Simulation summary

At the r²SCAN level, La3Cu2S6 (I4/mmm) shows a real part ε1 of the complex permittivity for 633 nm light of 7.9 and an ε2 at 633 nm of 1.4.
According to r²SCAN, Zn₅Mg₄ (No. 139) has a real part ε1 of the complex permittivity for 633 nm light of -34 and an ε2 at 633 nm of 22.
At the r²SCAN+rVV10 level, InCa₃P (No. 12) shows a real part ε1 of the complex permittivity for 633 nm light of 6.9 and an ε2 at 633 nm of 13.
At the r²SCAN level, Sc₄GeCSb (No. 63) shows a real part ε1 of the complex permittivity for 633 nm light of 9.7 and an ε2 at 633 nm of 14.
According to r²SCAN, Zr₅Ge₃ (No. 140) has a real part ε1 of the complex permittivity for 633 nm light of 4.6 and an ε2 at 633 nm of 17.
At the r²SCAN level, BiAu₂Mg₂ (No. 127) shows a real part ε1 of the complex permittivity for 633 nm light of -9.5 and an ε2 at 633 nm of 31.
At the r²SCAN level, Ga₃PtY₃ (No. 12) shows a real part ε1 of the complex permittivity for 633 nm light of -1.3 and an ε2 at 633 nm of 13.
According to r²SCAN, Pd₅B (No. 8) has a real part ε1 of the complex permittivity for 633 nm light of -10 and an ε2 at 633 nm of 19.